DFT results

* TiAl (P$\bar{6}$m2, no. 187), 1/1 superlattice: PBEsol mean density of states in a window of roughly ±0.4 eV centred on E$_{F}$ 1.077 states/eV per atom, largest local spin magnetic moment μ$_{spin}$ 0.054 μB, directionally averaged bare plasma frequency 4.741 eV, ab-plane unscreened plasma frequency 5.191 eV, bare c-axis plasma frequency ω$_{p}$,c 3.677 eV, product of resistivity and electron mean free path, averaged over directions 7.856 10⁻¹⁶ Ω m²
* NbV$_{2}$B$_{6}$ (R$\bar{3}$m, no. 166): MS2 mean density of states in a window of roughly ±0.4 eV centred on E$_{F}$ 0.403 states/eV per atom
* rutile-type WO$_{2}$: LAK mean density of states in a window of roughly ±0.4 eV centred on E$_{F}$ 0.278 states/eV per atom
* Ca$_{3}$Pb (Pm$\bar{3}$m, no. 221): WC (remark: doubtful) mean density of states in a window of roughly ±0.4 eV centred on E$_{F}$ 0.360 states/eV per atom
* rock-salt ZrN (Fm-3m): MS2 mean density of states in a window of roughly ±0.4 eV centred on E$_{F}$ 0.322 states/eV per atom
* MgZn (Pmma): PBE mean density of states in a window of roughly ±0.4 eV centred on E$_{F}$ 0.279 states/eV per atom
* geversite (PtSb$_{2}$): PBEsol mean density of states in a window of roughly ±0.4 eV centred on E$_{F}$ 0.176 states/eV per atom, isotropic shear modulus μ (Hill approximation) 61.69 GPa, Young's modulus E in the Hill approximation 158.3 GPa, elastic modulus C$_{11}$ 235.6 GPa, elastic modulus C$_{12}$ 64.32 GPa, elastic modulus C$_{44}$ 49.42 GPa; vs measured: C11 = 260 GPa (pyrite, single crystal, 298 K, ultrasonic pulse-echo), C12 = 68 GPa (pyrite, single crystal, 298 K, ultrasonic pulse-echo), C44 = 59 GPa (pyrite, single crystal, 298 K, ultrasonic pulse-echo)
* Si$_{2}$GeC (P$\bar{4}$m2, no. 115): GFN1-xTB (tight binding) mean density of states in a window of roughly ±0.4 eV centred on E$_{F}$ 0.112 states/eV per atom
* Cr$_{3}$Mo (Fm$\bar{3}$m, no. 225): PBEsol mean density of states in a window of roughly ±0.4 eV centred on E$_{F}$ 0.751 states/eV per atom, isotropic shear modulus μ (Hill approximation) 123.3 GPa, Young's modulus E in the Hill approximation 322.1 GPa, frequency of the highest optical mode at Γ in the computed cell 276.8 1/cm, ΔH$_{mix}$ from the Im$\bar{3}$m end members Cr and Mo 64.15 meV per atom, Hill-averaged Poisson ratio 0.306
* Sc$_{3}$PtAu$_{2}$ (P$\bar{3}$m1, no. 164): r2SCAN mean density of states in a window of roughly ±0.4 eV centred on E$_{F}$ 0.624 states/eV per atom
* AlB2-type TaB2 (P6/mmm): PBE mean density of states in a window of roughly ±0.4 eV centred on E$_{F}$ 0.327 states/eV per atom
* CsCl-type RhAl: LDA mean density of states in a window of roughly ±0.4 eV centred on E$_{F}$ 0.318 states/eV per atom